First-principles data

Al8CoPtNi2 in C2/m / PET-OMat-S (machine-learned potential) / G_VRH 15.05 GPa / E_VRH 43.26 GPa / maximum zone-centre vibrational frequency of the computational cell 361.8 1/cm / ν (Hill average) 0.437 / longitudinal acoustic velocity (polycrystalline average) 4.821 km/s / transverse wave speed cT in a polycrystalline solid 1.609 km/s